| Formula | Space group | System | Functional | Remark | Result | measured |
|---|---|---|---|---|---|---|
| Li2HfBr6 | R-3 | - | PBEsol+U+D3(BJ) | - | hole mass (harmonic mean over directions) 1.382 m_e | - |
| cobalt zirconium germanide Co$_{2}$ZrGe$_{2}$ | I4/mmm | +1.6% biaxial strain in the (110) plane, other dimensions held | optB88-vdW | - | computed band gap 0.00 eV | - |
| indium bismuth telluride InBiTe$_{2}$ | R3m | - | r2SCAN | - | formation energy -0.25 eV per atom | - |
| aluminum arsenide AlAs | - | +1.5% uniaxial strain along [110] | PBEsol | - | computed band gap 1.25 eV | unstrained AlAs (F-43m): band gap = 2.16 eV (298 K) |
| SrCu3S3O | Pm | - | PBEsol+DMFT | - | computed band gap 0.00 eV | - |
| BeZnSnSiAs$_{4}$ | I$\bar{4}$ | - | r2SCAN-L | - | formation energy -0.21 eV per atom | - |
| intermetallic WNi | Cmcm | - | LDA | - | density of states within about 0.2 eV of the Fermi level 0.726 states/eV per atom | - |
| Ag3AsSe4 | P-43m | - | PET-OMAD-S (machine-learned potential) | without LO-TO splitting | highest zone-center phonon frequency 228 cm⁻¹ | - |